First-principles data

Calculations on trigonal Al₂GaSb₃ [P3m1] (at 4 gigapascals) with PET-OMAD-S (machine-learned potential) yield an orientation-averaged phonon thermal conductivity at 300 K of 23.11 W/m-K, a 300 K lattice thermal conductivity (LTC) transverse to the c axis of 24.15 W/m-K, a κL along the c axis at 300 K of 21.02 W/m-K and a direction-averaged lattice contribution to the thermal conductivity at 300 K with every element isotopically pure of 23.53 W/m-K.

With HSE, we obtain for InBPSb [P21/m] (remark: without LO-TO splitting) a maximum zone-center phonon frequency (no LO-TO splitting) of 823 1/cm.

With HISS, we obtain for MgSc2Pd3 [P4/mmm] (remark: doubtful: it relaxed to a cell whose proportions differ from the given one's by over 8%) a volume per atom of 17.3 Å³/atom.

Calculations on tetragonal Al₄Co₅Ge [P4/mmm] (+1% uniaxial strain parallel to [001]) with r²SCAN yield a volume per atom of 11.5 Å³/atom.

With r²SCAN, we obtain for orthorhombic Pd₆WTa [Cmmm] an average DOS within approximately ±0.4 eV of the Fermi level of 0.475 states/eV per atom, a highest phonon frequency at q = 0 for the cell used in the calculation of 238.2 1/cm and a ΔE_mix vs. I4/mmm TaPd₃ and I4/mmm WPd₃ of -5.953 meV per atom.

Calculations on Rb5AgO2Te [P4/mmm] with AM05 (remark: doubtful: it includes the strain energy of another functional's geometry) yield a ΔHf of -0.93 eV per atom.

Calculations on rhombohedral NiTiSi₄ [R3̄m] with HSE yield a second-order elastic constant C33 of 316.1 GPa, a second-order elastic constant C44 of 107.9 GPa, a ν_VRH of 0.262, a speed of sound (longitudinal, polycrystalline) of 7.843 km s⁻¹, a polycrystalline transverse sound velocity of 4.455 km s⁻¹ and a Debye temperature ΘD from the average sound velocity of 605.2 K.

Calculations on In2Si2S3O3 [P1] with SevenNet-0 (machine-learned potential) yield a lowest zone-center optical phonon frequency (negative if imaginary) of 39.18 1/cm.